Calculated properties

According to PET-OMat-S (machine-learned potential), orthorhombic CsRbNiI5 in Imm2, no. 44 has a formation enthalpy of -0.94 eV per atom.

According to SevenNet-l3i5+D3(BJ) (machine-learned potential), tetragonal BaMg2GaO4F in I4/mcm, no. 140 has a formation enthalpy of -2.53 eV per atom.

According to DFT-PBEsol, tetragonal La2Ir4GaSi3 in P-4m2, no. 115 has a formation enthalpy of -0.98 eV per atom.

At the hybrid DFT (HSE06) level, cubic AlSn2TaO6 in Fm-3m, no. 225 (remark: doubtful: it includes the strain energy of another functional's geometry) shows a formation enthalpy of -2.15 eV per atom.

At the DFT-PBEsol level, orthorhombic In7N3As3Sb in Imm2, no. 44 shows a formation enthalpy of 0.09 eV per atom.

At the hybrid DFT (HSE06) level, trigonal Cd6Se5Te in P-3m1, no. 164 (remark: doubtful: it includes the strain energy of another functional's geometry) shows a formation enthalpy of -0.55 eV per atom.

At the SOGGA level, HfW2TaC4 in C2/m (remark: doubtful: it includes the strain energy of another functional's geometry) shows a formation enthalpy of -0.39 eV per atom.

According to DFT-PBEsol, monoclinic Ba2SiO2S2 in P21/m, no. 11 has a formation enthalpy of -2.40 eV per atom.

According to PET-OMat-S+D3(BJ) (machine-learned potential), trigonal Mo3S4Te2 in P3m1, no. 156 has a formation enthalpy of -0.70 eV per atom.

At the rSCAN level, orthorhombic Pb2Sn2STe3 in Pmmm, no. 47 (remark: doubtful: it includes the strain energy of another functional's geometry) shows a formation enthalpy of -0.37 eV per atom.

According to DFT-PBEsol, rhombohedral Co4Ga3Ge in R3, no. 146 has a formation enthalpy of -0.28 eV per atom.

According to DFT (r2SCAN), TaNi3Si5 in Imm2 has a formation enthalpy of -0.31 eV per atom.

According to vdW-DF-C09, orthorhombic IrAgPtNiAl4 in Pmmm, no. 47 (remark: doubtful: it includes the strain energy of another functional's geometry) has a formation enthalpy of -0.64 eV per atom.

At the TM level, Pt2Se3 in R-3m (remark: doubtful: it includes the strain energy of another functional's geometry) shows a formation enthalpy of -0.15 eV per atom.

According to SevenNet-l3i5 (machine-learned potential), Ba2SrHf3O9 in Cmmm has a formation enthalpy of -3.38 eV per atom.

According to HSE06+D3(BJ), C10Br8N2 in P21/c (remark: doubtful: it includes the strain energy of another functional's geometry) has a formation enthalpy of 0.37 eV per atom.

At the rVV10 level, Ta2ReS4Se2 in P3m1 shows a formation enthalpy of -0.79 eV per atom.

According to MACE-MPA-0 (machine-learned potential), orthorhombic Fe3In2B2 in Cmmm, no. 65 has a formation enthalpy of -0.01 eV per atom.

At the DFT (r2SCAN) level, rock-salt KS shows a formation enthalpy of -0.40 eV per atom. Measurements on K2S2 (P-62m) find a formation enthalpy of -432.2 kJ/mol, or -1.12 eV/atom (298 K).

According to DFT (r2SCAN), orthorhombic Cu2ZnGeSe4 in Aem2, no. 39 has a formation enthalpy of -0.44 eV per atom.

According to MS2, tetragonal LiTiZr2O6 in I4/m, no. 87 (remark: doubtful: it includes the strain energy of another functional's geometry) has a formation enthalpy of -2.88 eV per atom.

According to hybrid DFT (HSE06), tetragonal TiTa4Cr5 in P4/mmm, no. 123 (remark: doubtful: it includes the strain energy of another functional's geometry) has a formation enthalpy of 0.53 eV per atom.

According to hybrid DFT (HSE06), cubic AuCuGaAl in F-43m, no. 216 has a formation enthalpy of -0.08 eV per atom.

At the DFT (LDA) level, orthorhombic Hf3SiO in Cmcm, no. 63 (remark: doubtful: it includes the strain energy of another functional's geometry) shows a formation enthalpy of -1.67 eV per atom.